Simulation summary

## rock-salt yttrium antimonide
optB86b-vdW results
bulk modulus: 64 GPa
experiment: bulk modulus = 66 GPa (NaCl type)